DFT results

Q: What does DFT-r2SCAN give for AgNO₅Te (space group Pbcn)?
A: The field gradient Vzz (Ag) is -6.37 ×10²¹ V/m², the field gradient's asymmetry (Ag) is 0.52, the field gradient Vzz (N) is -1.02 ×10²¹ V/m², the field gradient's asymmetry (N) is 0.07, the quadrupole coupling size (N) is 0.506 MHz and the highest NQR line (N) is 0.389 MHz.

Q: What does DFT-r2SCAN give for Ba2Pd4ZnIn3 (space group P-4m2)?
A: The field gradient Vzz (Ba) is 2.28 ×10²¹ V/m², the field gradient's asymmetry (Ba) is 0.79, the quadrupole coupling size (Ba) is 13.0 MHz, the highest NQR line (Ba) is 7.14 MHz, the field gradient Vzz (Zn) is 4.24 ×10²¹ V/m² and the field gradient's asymmetry (Zn) is 0.00.

Task: estimate the DFT-r2SCAN result for CrPt₂V (space group P4/mmm).
Answer: field gradient Vzz (V) 1.91 ×10²¹ V/m², field gradient's asymmetry (V) 0.00, quadrupole coupling size (V) 2.40 MHz, highest NQR line (V) 0.515 MHz, field gradient Vzz (Cr) 0.49 ×10²¹ V/m² and field gradient's asymmetry (Cr) 0.00

Task: estimate the DFT-r2SCAN result for Mg₃Pd₂Y (space group P6/mmm).
Answer: field gradient Vzz (Y) 5.97 ×10²¹ V/m², field gradient's asymmetry (Y) 0.00, field gradient Vzz (Mg) 1.81 ×10²¹ V/m², field gradient's asymmetry (Mg) 0.25, quadrupole coupling size (Mg) 8.69 MHz and highest NQR line (Mg) 2.57 MHz

Q: What does DFT-r2SCAN give for Ce2Cu2Cd (space group C2/m)?
A: The field gradient Vzz (Cu) is 6.07 ×10²¹ V/m², the field gradient's asymmetry (Cu) is 0.31, the quadrupole coupling size (Cu) is 32.3 MHz, the highest NQR line (Cu) is 16.4 MHz, the field gradient Vzz (Cd) is -8.88 ×10²¹ V/m² and the field gradient's asymmetry (Cd) is 0.60.

Q: What does r²SCAN+rVV10 give for NaPa₂Rb₃Te₆ (space group C2/m)?
A: The field gradient Vzz (Na) is 0.164 ×10²¹ V/m², the field gradient's asymmetry (Na) is 0.43, the quadrupole coupling size (Na) is 0.412 MHz and the highest NQR line (Na) is 0.212 MHz.

Q: What does DFT-r2SCAN give for MgPd₄Pt (space group Cmmm)?
A: The field gradient Vzz (Mg) is -0.22 ×10²¹ V/m², the field gradient's asymmetry (Mg) is 0.28, the quadrupole coupling size (Mg) is 1.08 MHz and the highest NQR line (Mg) is 0.318 MHz.

Q: What does DFT-r2SCAN give for BeGeO₄Pb (space group Cm)?
A: The field gradient Vzz (Ge) is 3.06 ×10²¹ V/m², the field gradient's asymmetry (Ge) is 0.64, the quadrupole coupling size (Ge) is 14.5 MHz and the highest NQR line (Ge) is 2.34 MHz.